Simulation summary

compound & symmetry & method & result \\
\hline
monoclinic RbLaSiTe$_4$ & P2$_1$/m & r2SCAN+rVV10 & Rb 4p orbital occupancy per atom 6.0; Rb 4p-band center vs. VBM (occupied states) -11.35 eV; La 5d orbital occupancy per atom 1.8; La 4f orbital occupancy per atom 0.2; La 4f-band center vs. VBM (occupied states) -1.24 eV; Si 3p orbital occupancy per atom 2.5 \\
monoclinic Na$_2$CeTbSe$_4$ & P2/m & r2SCAN+rVV10 & electron density-of-states effective mass 0.64 m₀; electron effective density of states (Nc) at 300 K 1.3e+19 cm^-3; E(next same-spin CB) − E(lowest CB) 0.03 eV; energy separation to the opposite-spin conduction band minimum 0.09 eV; m*$_{DOS}$,h 15 m₀; valence band effective density of states N$_v$ at 300 K 1.5e+21 cm^-3 \\
Rb2Cu2NiCl6 & P-1 & r2SCAN+U+rVV10 & absolute value of eQV_zz/h at the copper nucleus 63.3 MHz; highest Cu NQR frequency 31.6 MHz; EFG V$_{zz}$ (Ni) -1.41 ×10²¹ V/m²; nickel electric field gradient (EFG) asymmetry parameter 0.38; absolute value of eQV_zz/h at the nickel nucleus 5.54 MHz; highest Ni NQR frequency 2.84 MHz \\
Ti4Cu2Ga5 & P2/m & DFT-r2SCAN & calculated energy gap 0.00 eV \\